Calculated properties

compound  symmetry  system  theory  remark  result
Bi3SbTe6  R-3m  interstitial Mo, ordered phase of the alloy  DD-RSH-CAM  a lower state may be missing; this method missed its lab check on levels  zero phonon line (hole capture at charge +2) 0.40 eV; relaxation energy (hole capture at charge +2) 0.11 eV; emission peak if radiative (hole capture at charge +2) 0.29 eV; emission width at 300 K (hole capture at charge +2) 0.18 eV
amorphous oxide of In and Ga in the atomic ratio 2:1  -  O atom (bonded to 2 In and 1 Ga; 3.91 Å from the defect) at an O vacancy holding one H (charge -1; as H on metal; the missing O was bonded to 2 In and 1 Ga; nearest metals Ga at 1.8 Å, In at 2.0 Å, In at 2.4 Å, In at 3.4 Å and In at 3.5 Å)  LAK on r²SCAN geometries  such values missed their lab check; a learned potential made the glass; it may ionize in a larger cell; metals trap two of the electrons, and in HSE06 such forms are almost never as stable as charge +1; includes a lasting rearrangement of the glass  quadrupole coupling C_Q of ¹⁷O 4.01 MHz
clean c-TaN(100) with a distorted structure  -  intact adsorbed Pt(MeCp)Me3, at a coverage of 0.65/nm²  r²SCAN on r²SCAN+rVV10 geometries  the thin slab distorts; the surface is metastable, as it has a lower form; partly dissociated, with a bond stretched by over 18%  work function with the adsorbate 3.27 eV
excess In atom in non-crystalline Ru50Ti50  -  largest interstitial voids as initial sites, relaxed, arithmetic mean over sites  DFT-r2SCAN  not checked against measurements; a learned potential made the glass; some hops end in hardly any well  solution energy at the easiest hop's saddle (against bulk In) 1.28 eV